SrCuFe$_2$F$_8$ [Cmmm]; DFT-PBEsol (remark: doubtful: the gap is so narrow that the bands may be crossed or inverted); calculated band-gap energy: 0.1 eV
Y$_4$Ga$_2$SnGe$_3$ [Cm]; DFT-HSE06; calculated band-gap energy: 0.0 eV
(11$\bar{2}$0) Ba$_2$AuCuAs$_2$ surface [P$\bar{6}$m2], 6.6 Å thick film; DFT-HSE06; calculated band-gap energy: 0.5 eV
(101) Zr$_2$BiO$_2$ surface [I4/mmm], 3.5 Å thick film; DFT-HSE06; calculated band-gap energy: 0.0 eV
MgZr2In [I4/mmm], (100) surface, 8.7 Å film; r²SCAN+SOC; calculated band-gap energy: 0.0 eV
(010) BeHgS$_2$ surface [Pmn2$_1$], 22.9 Å thick film; HISS; calculated band-gap energy: 2.4 eV
(001) Ba$_2$SrS$_3$ surface [Immm], 13.2 Å thick film; DFT-HSE06; calculated band-gap energy: 3.0 eV
(010) V$_5$Ni surface [Cmmm], 18.1 Å thick film; DFT-HSE06; calculated band-gap energy: 0.0 eV
W$_2$Mo$_5$ [I4/mmm]; r²SCAN+SOC; calculated band-gap energy: 0.0 eV
YAgCuIn [F-43m], (110) surface, 4.8 Å film; DFT (LDA); calculated band-gap energy: 0.0 eV
MnRhCl$_6$ [C2], two-dimensional (2D) nanosheet, 1-layer; GW (G0W0 from r²SCAN); calculated band-gap energy: 2.6 eV
(010) AgInSeTe surface [Cc], 8.8 Å thick film; DFT-r2SCAN; calculated band-gap energy: 1.4 eV